DFT results

formula; theory; result
Cu(111) [Fm-3m] grown on SnSb2Te4(0001) [R-3m]; r2SCAN+rVV10; "shortest nearest-neighbor distance across the interface 2.68 Å; interface dipole (ID) 0.653 eV"
FePt(101) [P4/mmm] grown on NbAs2(001) [C2/m]; r2SCAN+rVV10; "shortest nearest-neighbor distance across the interface 2.46 Å; contact potential difference Φ(FePt) − Φ(NbAs2) 0.920 eV"
YH2(111) [Fm-3m] grown on GaN(111)A [F-43m]; r2SCAN+rVV10; "shortest nearest-neighbor distance across the interface 1.75 Å; interface dipole (ID) -3.15 eV"
Fm-3m TiN(100) on Pbam PbZrO3(001); r2SCAN+rVV10; "shortest nearest-neighbor distance across the interface 2.07 Å; interface dipole (ID) 0.362 eV"
P6422 TaSi2(0001) on P-3m1 La2O3(0001); r2SCAN+rVV10; "shortest nearest-neighbor distance across the interface 2.00 Å; interface dipole (ID) 1.31 eV"
Cu(110) [Fm-3m] grown on Sc2O3(110) [Ia-3]; r2SCAN+rVV10; "shortest nearest-neighbor distance across the interface 1.93 Å; interface dipole (ID) 1.81 eV"
Ag(110) [Fm-3m] grown on BP(110) [F-43m], coincidence cell 2; r2SCAN+rVV10; "shortest nearest-neighbor distance across the interface 2.41 Å; interface dipole (ID) -1.07 eV"
Al(100) [Fm-3m] grown on B(11-20) [R-3m]; r2SCAN+rVV10; "shortest nearest-neighbor distance across the interface 2.11 Å; interface dipole (ID) 0.832 eV"
Pm-3m SrTiO3(100) on Pca21 PtGeSe(010); r2SCAN+rVV10; shortest nearest-neighbor distance across the interface 3.25 Å
Pd5B2(100) [C2/c] grown on Bi2GeTe4(0001) [R-3m]; r2SCAN+rVV10; "shortest nearest-neighbor distance across the interface 2.54 Å; interface dipole (ID) 0.360 eV"
Fd-3m YPt2(110) on C2/m Al2O3(100); r2SCAN+rVV10; "shortest nearest-neighbor distance across the interface 2.28 Å; interface dipole (ID) 1.29 eV"
Fm-3m Au(110) on Pnma YScO3(001); r2SCAN+rVV10; "shortest nearest-neighbor distance across the interface 2.17 Å; interface dipole (ID) 0.381 eV"
Rh(100) [Fm-3m] grown on MgO(100) [Fm-3m]; r2SCAN+rVV10; "shortest nearest-neighbor distance across the interface 2.26 Å; interface dipole (ID) 1.85 eV"
Pt2B(0001) [P63/mmc] grown on SrTa2O6(100) [Pnma]; r2SCAN+rVV10; "shortest nearest-neighbor distance across the interface 2.14 Å; interface dipole (ID) 1.88 eV"
P-6m2 WN(10-10) on I41/a NbO2(100); r2SCAN+rVV10; "shortest nearest-neighbor distance across the interface 2.05 Å; interface dipole (ID) 1.46 eV"
Au(111) [Fm-3m] grown on RbTmS2(0001) [R-3m], coincidence cell 2; r2SCAN+rVV10; "shortest nearest-neighbor distance across the interface 3.45 Å; interface dipole (ID) 3.46 eV"